Computed values

Sr2SnI6 [No. 12], nanosheet, 1 layer
functional: rVV10
formation energy from the elements: -1.58 eV/atom

Cr2ZnC [No. 166]
functional: PBEsol
formation energy from the elements: -0.06 eV/atom

Nb2PdSi2 [No. 127]
functional: PET-MAD-S 1.6 (machine-learned potential)
formation energy from the elements: -0.63 eV/atom

KI2 [C2/m]
functional: HSE06
remark: doubtful: it includes the strain energy of another functional's geometry
formation energy from the elements: -1.15 eV/atom

La3LuO6 [No. 8]
functional: PBEsol+D3(BJ)
remark: doubtful: it includes the strain energy of another functional's geometry
formation energy from the elements: -3.62 eV/atom

Ca2PtSi [No. 11]
functional: AM05
remark: doubtful: it includes the strain energy of another functional's geometry
formation energy from the elements: -0.73 eV/atom

SnSi2Ge3 [C2/m]
functional: HSE06
remark: doubtful: it includes the strain energy of another functional's geometry
formation energy from the elements: 0.08 eV/atom

Ta5WC6 [No. 12]
functional: r²SCAN+SOC
remark: doubtful: it includes the strain energy of another functional's geometry
formation energy from the elements: -0.57 eV/atom